Calculations on Mg4Pt5Cu (P4/mmm) with DFT-r2SCAN yield a cell volume per atom of 15 A^3/atom. With r²SCAN+rVV10, we obtain for NbW3Se4Te4 (P3m1) an a-axis length of 3.457 Å and a c of 27.12 Å. With DFT-HSE06, we obtain for Ba substituting for La in Ca3LaPd4 (P4/mmm) (1 in 4) an energy of substitution of 0.9 eV. Calculations on the Mg5LaAg4 (101) surface (P4/mmm) (9.7 Å thick film) with DFT-HSE06 (remark: doubtful: it includes the strain energy of another functional's geometry) yield a specific surface energy of 0.9 J m⁻².